Calculated properties

At the r2SCAN ΔSCF on r2SCAN+rVV10 geometries level, a surface Hf atom (bonded to 6 O, and to O of the adsorbate; 1.1 Å below the adsorbate-free surface's top heavy atom) beside intact adsorbed acetic acid on hydroxylated monoclinic HfO2 (001) facet with 7.6 μ-OH groups per nm² (θ = 0.95 nm⁻²) (remark: its lab check passed, but had no case like this; its calibration, in a metal, may not carry over; at best metastable, as a reacted form is lower; less sure for a transition metal in a compound) shows a Hf 4f7/2 binding energy (referenced to the vacuum level of the adsorbate-free surface, calibrated to one measured line) of 21.46 eV.